Calculated properties

According to HSE06 on r²SCAN geometries, an In atom (bonded to 6 O at 2.04 to 2.54 Å) in amorphous InGaZnO4 quenched at 3 K/ps (pristine structure from quench run 8) (remark: such values missed their lab check, which had only other elements; a learned potential made the glass) has a ¹¹⁵In quadrupole coupling C_Q (eQV_zz/h) of 383 MHz.